DFT results

LiBeN in P21/c by DFT-PBEsol => E_f -0.9 eV atom⁻¹
monoclinic Li3NaH8N4 in C2 by DFT-HSE06 => theoretical band gap 4.2 eV
indium gallium sulfide (InGaS2), free-standing 2D crystal by revTPSS (remark: doubtful) => ionisation energy 6.6 eV
CoNiAl2 in P4/mmm, at 4.5 GPa by EAM (force field) (remark: without LO-TO splitting) => ω_max(Γ) 380 cm⁻¹
In3AlP2Bi2 in R3m, on the lattice of In3AlP2Sb2 by DFT-PBEsol => ⟨d_NN⟩ 2.605 Å, ⟨d_NN⟩ (Bi site, 4-fold coordination) 2.772 Å
palladium niobium sulfide (PdNb2S6), free-standing 2D crystal, -2% in-plane biaxial strain by rev-vdW-DF2 => D(E) averaged from about 0.2 eV below to about 0.2 eV above E_F 0.160 states/eV per atom, elastic strain energy 9.818 meV per atom, avg. in-plane σ_2D (tension > 0) -2.432 N/m
trigonal copper gallium oxide in P3m1 by DFT-PBE => ⟨v_F⟩ 1.439 10⁵ m/s, near-E_F spin polarization -27.34 %, highest spin moment of any atom 0.144 Bohr magnetons
monoclinic cadmium nickel chloride (CdNiCl4) in C2/m by rVV10 => lowest ω_opt(Γ) (< 0 if imaginary) 73.57 cm⁻¹